According to HSE06, thallium zinc molybdenum fluoride (TlZnMoF6) (space group Imma) has a sizes of the largest moments within atomic spheres (Mo) of 1.74 μB.